compound  space group  system  theory  remark  result
an O vacancy near the interface of amorphous La2O3 on amorphous SiO2  -  1.2 Å into the amorphous SiO2 from interface 1, total charge 0, reaction: Si-Si + HF → Si-F + H-Si  r2SCAN  one path at one site in one model; may include a change elsewhere in the stack; the products have a lower arrangement; only H's modes are counted; not checked against measurements  ΔE_ZPE‡ (forward, H) -0.143 eV; zero-point energy of the transition state minus that of the reactant state, with deuterium -0.101 eV; zero-point vibrational energy correction to the reverse activation barrier, ordinary hydrogen (¹H) -0.106 eV; ZPE correction to the reverse activation energy (D) -0.075 eV; zero-point energy contribution to ΔE of reaction, with hydrogen -0.037 eV; reaction-energy shift from zero-point motion for ²H -0.026 eV
quartz (SiO2)  P3_221, #154  vacancy-Ge pair (V_O–Ge_Si), μ_tot(q = 0) = 0 μB, μ_tot(q = -1) = 1 μB  HSE06  the same atoms are lower as another defect; from an extrapolated curve; such values missed their lab check  energy released on relaxing charge state -1 from the equilibrium geometry of charge state 0 to its own 2.13 eV; Huang–Rhys factor in charge state -1, starting from the geometry of charge state 0 82
wurtzite GaN  P63mc  P on N's site next to interstitial N, charge 0, spin 1/2, about Cs symmetry, nucleus: Ga with 4 N at 1.93 to 1.96 Å, 5.07 Å from the atom with the most spin, mean of 2 alike  HSE06  the isotropic part lacks core polarization  principal value of A(⁶⁹Ga) closest to zero 21.8 MHz; middle principal value of A(⁶⁹Ga) by magnitude 21.9 MHz; ⁶⁹Ga A-tensor eigenvalue of largest magnitude 27.6 MHz
cubic diamond (C)  -  Mg-Ge pair (Mg_C–Ge_C), charge -1, spin 1/2, about Cs symmetry, nucleus: C with 2 C at 1.44 Å, 1 Mg at 1.81 Å and 1 Ge at 2.01 Å, with the most spin  HSE06  -  carbon-13 contact hyperfine coupling 146 MHz; axial component b of the carbon-13 hyperfine tensor (A∥ = a + 2b) 48.4 MHz; N↑ − N↓ in the atom's Voronoi cell 0.409 electrons; PAW-sphere s spin population of the atom 0.028 electrons; p contribution to the site's PAW-sphere spin magnetisation 0.267 electrons
BH3 on acac-precovered Mo(110) (2.3 acac/nm²)  -  1.75 nm² cell, acac: acetylacetonate  optB88-vdW//rev-vdW-DF2  the same calculation in rev-vdW-DF2 missed its lab check on clean surfaces; the layer has a lower arrangement that the search missed  adsorption energy E_ads (negative = bound) -2.73 eV
the transition state of the gas-phase protolysis TaHI4 + H2 → TaH2I3 + HI  -  singlet path  ωB97X-D3(BJ)  -  distance between the Ta and I atoms of the bond being broken 3.05 angstrom; Mayer bond order for the Ta-I bond being cleaved 0.45; breaking H–H bond length 1.58 angstrom; Mayer bond order of the breaking H-H bond 0.04; Ta-H distance (forming bond) 1.77 angstrom; Mayer bond index for the forming Ta-H bond 0.87
6-atom Mg nanocluster on the Si(100)-(2×1) surface whose dimer atoms are each terminated by one H  -  putative global minimum, unreacted with the surface  HSE06+D3(BJ)//r2SCAN+rVV10  the same calculation in r2SCAN+rVV10 missed its lab check; the intact adatom is only metastable; a larger cell may hold a lower, longer shape; rests on an intact structure that is metastable against reacting with the surface  energy gain per atom on clustering of isolated adatoms (positive if clustering is favourable) 0.25 eV
amorphous In-Ga-Zn-O (In:Ga:Zn = 1:1:2)  -  O atom (of those within 4 Å) whose 1s level changes most at an O vacancy holding two H (charge 0)  HSE06 ΔSCF on r2SCAN geometries  not checked against measurements; a learned potential made the glass; some sites include a lasting rearrangement of the glass  average O 1s binding energy shift of 8 sites with respect to the O average in the defect-free film -0.11 eV; XPS binding-energy shift of O 1s from the oxygen average in the defect-free film (lowest value among 8 sites) -0.85 eV; shift in O 1s core-electron binding energy (ΔCEBE) from the O average of the film without defects, maximum of 8 sites 0.35 eV; 1-standard-deviation spread of the O 1s XPS chemical shift over 8 sites 0.47 eV
zircon-type HfSiO4  -  Au on the Hf site  DD-RSH-CAM  the carriers may be the host's own; a charge may not be stable; a further charge may be stable  most positive stable charge 3 e
bare (0001) face of alpha-phase Al2O3  -  reaction AlCl3(py)* + 3 H* (on O) → Al vacancy holding 3 H + AlCl3(py)(g) (py = pyridine) at a top Al atom (originally bonded to 3 O), simulation cell with a 1.37 nm² cross-section parallel to the surface  HSE06-D3(BJ)//r2SCAN+rVV10  not checked against measurements; a state may be metastable  desorption energy of the volatile etch product 2.97 eV
amorphous In-Zn-O with In:Zn = 2:1  -  Zn atom (bonded to 4 O; 2.37 Å from the defect) at interstitial H (charge -1; as H on metal; nearest metals Zn at 1.6 Å, Zn at 2.4 Å, In at 2.7 Å, In at 3.3 Å and In at 3.4 Å)  r2SCAN  not checked against measurements; a learned potential made the glass; usually not the lowest form at this charge; without the cell's charged background, about 0.2 eV higher per unit of positive charge; with the core hole its sign may differ  initial-state Zn 1s core-level shift (CLS) from the mean Zn binding energy in the defect-free film 0.05 eV; change in the atom's initial-state Zn 1s binding energy on introducing the defect -0.10 eV
orthorhombic titanium silicide (TiSi)  Pnma, #62  phosphorus trapped by the silicon vacancy, phosphorus with 2 Si and 7 Ti in its coordination shell  r2SCAN  not checked against measurements  ZPE-uncorrected E_bind(P_i–vacancy) with attraction taken as positive 6.38 eV; interstitial P–vacancy binding energy including zero-point energy (positive = attractive) 6.39 eV
antipolar Pbca-Hf0.5Zr0.5O2 with 6.25% of the host cations replaced by gallium and 6.25% by phosphorus  -  cell and ions relaxed to zero stress, single Hf14Zr14Ga2P2O64 SQS cell  r2SCAN+rVV10  -  effective coordination number of phosphorus 4.0; average bond length of P 1.561 angstrom; effective coordination number of oxygen 3.0; average bond length of O 2.046 angstrom
MgF2 surface with (110) orientation  -  reaction Mg* + 2 F* + 2 HI(g) → Mg vacancy + MgI2(g) + 2 HF(g) at a top Mg atom (originally bonded to 5 F), simulation cell with a 1.58 nm² cross-section parallel to the surface  RPBE//r2SCAN+rVV10  r2SCAN+rVV10 missed its lab check on which materials etch  energy of the overall reaction per atom removed 3.89 eV
monoclinic gallium aluminum nitride (GaAl7N8)  Cm, #8  Ir on the Al site, ordered compound, not a random alloy, Wyckoff site 4b, 4 × N at d_avg = 1.89 Å  DD-RSH-CAM  -  emission FWHM at room temperature for electron capture in charge state +1 0.63 eV
amorphous Ga-Zn-O with Ga:Zn = 2:1  -  O atom (bonded to 3 Ga; 2.94 Å from the defect) at an O vacancy holding one H (charge +1; as H on metal; the missing O was bonded to 3 Ga; nearest metals Ga at 1.6 Å, Ga at 2.2 Å, Ga at 2.7 Å, Zn at 3.2 Å and Ga at 3.5 Å)  r2SCAN  not checked against measurements; a learned potential made the glass; without the cell's charged background, about 0.2 eV higher per unit of positive charge; with the core hole its sign may differ  initial-state O 1s core-level shift (CLS) from the mean O binding energy in the defect-free film 0.30 eV; change in the atom's initial-state O 1s binding energy on introducing the defect -0.07 eV
hexagonal La2O3  -  Al-Al pair (Al_La–Al_La), charge 0, Ci but nearly C2h symmetry, local vibrational mode: the 2nd highest of 7  HSE06 at r2SCAN's lattice  its lab check passed, but had no case like this  harmonic vibrational frequency 730 1/cm
substitutional Mg on Ti sites at the (131) twin boundary in C54 TiSi2  -  solute coverage 1.37 nm⁻², axes a < b < c  RPBE  not checked against measurements  lowest segregation energy relative to the same kind of site in bulk TiSi2 (negative if bound) -0.48 eV
ferroelectric Pca2_1 ZrO2(001) film sandwiched between Ti-terminated TiN(111) electrodes under short-circuit conditions  -  8 cation planes thick, rock-salt TiN strained to fit the film, abrupt single-domain model, polarization counted from cubic fluorite, with 1/2 F added for each outermost cation at its top interface, at the top electrode  TASK on r2SCAN+rVV10 geometries  the same calculation in r2SCAN+rVV10 missed its lab check; a band edge is near the Fermi level in r2SCAN+rVV10, so carriers may spill into the film; electrons in the film probably pin an interface's barrier; includes any change in the interface's bonding  n-type Schottky barrier for P away from the electrode relative to P toward it -0.12 eV
β-PbF2 (111) surface  -  reaction Pb(NMe2)* + F* + Ga(NMe2)3(g) → Pb(NMe2)2* + GaF(NMe2)2(g) at a top Pb atom (originally bonded to 7 F), simulation cell with a 1.35 nm² cross-section parallel to the surface  rev-vdW-DF2//r2SCAN+rVV10  not checked against measurements; may include a rearrangement of the surface  ligand uptake energy (negative = exothermic) 0.74 eV
tetragonal (P42/nmc) phase of ZrO2 doped with Nd on 6.25% of cation sites, with 1.56% of the O sites vacant for charge compensation  -  on a (001) polar-phase template at -2% epitaxial strain, in its own energetically favored orientation, one Zr30Nd2O63 quasirandom configuration  r2SCAN+rVV10  -  cell volume per cation 33.71 Å^3; mean in-plane stress (tensile positive) -3.6 GPa
Ta solute occupying a host-atom site in the Σ5 (210)/[001] symmetric tilt GB of fcc Cu  -  tantalum at an areal density of one atom per 0.14 nm² of interface, tensile loading normal to the interface at 0 K, no transverse strain allowed, 30-site bicrystal with a minimum width of 3.6 Å and interfaces 12 Å apart  r2SCAN  not checked against measurements  change in peak tensile stress relative to the pristine grain boundary 14.7 %
bare Rh(111) surface  -  Cl atom (in Cl4Ta; bonded to Ta, and to Rh of the surface; one of 3 alike) of the adsorbed product of the step TaCl5 → TaCl4* + Cl*, adsorbate coverage of 1.01 per nm²  r2SCAN ΔSCF on r2SCAN+rVV10 geometries  not checked against measurements; the product may have lower forms  ΔE_B(Cl 2p3/2) + Φ(adsorbate-free surface), relative to the average over 5 Cl bonded to Ta in gaseous TaCl5 -2.25 eV; initial-state part of the Cl 2p3/2 shift (relative to Cl bonded to Ta in gaseous TaCl5, a mean over 5 such atoms, after adding the adsorbate-free surface's work function) 0.28 eV; final-state (screening) part of the Cl 2p3/2 shift (relative to Cl bonded to Ta in gaseous TaCl5, a mean over 5 such atoms, after adding the adsorbate-free surface's work function) -2.53 eV
CF2CCHCCF adsorbed on the Al/Cu-terminated (101) surface of θ-CuAl2  -  -  r2SCAN+rVV10//rev-vdW-DF2  the same calculation in rev-vdW-DF2 missed its lab check  adsorption energy E_ads (negative = bound) -4.16 eV; formation energy referenced to gas-phase HF, CH4 and H2 9.69 eV
wurtzite CdS  -  Be on the Cd site, using elemental reference phases for the atomic chemical potentials  r2SCAN+rVV10 with HSE06 band edges  not checked against measurements  E_form (E_F at midgap) -0.40 eV; stable charge state q at midgap E_F 0.00 e
hexagonal tantalum nitride (TaN)  P-6m2, #187  vacancy-mediated Au diffusion, N-site substitutional–vacancy pair, vacancy also on the N site  r2SCAN  -  Bader atomic charge of gold in the transition-state configuration -0.97 e; magnetic moment of Au at the transition state 0 μB; transition-state relaxation volume 21.1 Å^3; shortest Au–N separation in the transition-state geometry 2.10 angstrom; shortest Au–Ta separation in the transition-state geometry 2.36 angstrom
pristine β-Ga2O3(010)  -  etch step CF3I(g) → CF3 (on 1 O) + I (on 2 Ga), with the surface's Ga-O formed, and Ga-O and Ga-O parted (CF3I breaking its C-I bond), computational cell spanning 1.37 nm² in the surface plane  transition-state theory on RPBE//r2SCAN+rVV10  not checked against measurements; the surface is metastable, as it has a lower form  log base 10 of the number of barrier crossings per second per open site from the gas at 250 °C and 1 Torr -14.5; log base 10 of the number of barrier crossings per second per open site from the gas at 600 °C and 1 Torr -8.0; log10 k (k in s⁻¹, reaction from the adsorbed state, 25 °C) -16.4; log10 k (k in s⁻¹, reaction from the adsorbed state, 250 °C) -4.0
tetragonal indium aluminum phosphide (InAlP2)  P-4m2, #115  Ca on the In site  HSE06  a further charge may be stable; not checked against measurements  most positive stable charge 0.00 e; lowest stable charge state -1 e
amorphous Ga-Zn-O with Ga:Zn = 1:1  -  Ga atom (bonded to 4 O; 3.53 Å from the defect) at an O vacancy holding one H (charge +1; as H on metal; the missing O was bonded to 2 Ga and 1 Zn; nearest metals Ga at 1.8 Å, Zn at 2.0 Å, Ga at 2.8 Å, Ga at 3.5 Å and Ga at 3.6 Å)  r2SCAN  such values missed their lab check; a learned potential made the glass; the sign means little, as η is near 1  ⁷¹Ga quadrupole coupling C_Q (eQV_zz/h) -27.5 MHz; asymmetry parameter η of the electric field gradient tensor 0.98
hydroxylated (-111) face of monoclinic-phase HfO2 bearing 2.3 terminal and 2.3 bridging OH groups per square nanometer  -  Si atom (bonded to 4 Br, and to 2 O of the surface) of intact adsorbed SiBr4, adsorbate coverage of 0.76 per nm²  HSE06 ΔSCF on r2SCAN+rVV10 geometries  its lab check passed, but had no case like this; partly dissociated, with a bond stretched by over 18%; at best metastable, as a reacted form is lower  E_B(Si 2p3/2) (adsorbate-free surface E_vac = 0, calibrated to one experimental line) 108.00 eV
SiO2 (amorphous, Si:OH = 6:1, model formula Si36O75H6)  -  one Cl2 molecule, site of lowest insertion energy in one supercell, nearest atom of the unperturbed glass 2.95 Å from its center, tightest contact Cl–O 2.91 Å  PBE0-D3(BJ) on r2SCAN+rVV10 geometries  not checked against measurements; the glass is a bond-switching model  binding energy of the dissolved species in the host (free gas as zero, negative if bound) -0.27 eV
amorphous In-Zn-O with In:Zn = 5:1  -  Zn atom (bonded to 4 O; 3.24 Å from the defect) at interstitial H (charge -1; as a hydroxyl; nearest metals In at 2.4 Å, In at 2.7 Å, In at 2.8 Å, In at 2.8 Å and Zn at 3.2 Å)  r2SCAN  such values missed their lab check; a learned potential made the glass; it may ionize in a larger cell; metals trap two of the electrons, and in HSE06 such forms are almost never as stable as charge +1; includes a lasting rearrangement of the glass  ⁶⁷Zn quadrupole coupling C_Q (eQV_zz/h) -23.0 MHz; asymmetry parameter η of the electric field gradient tensor 0.70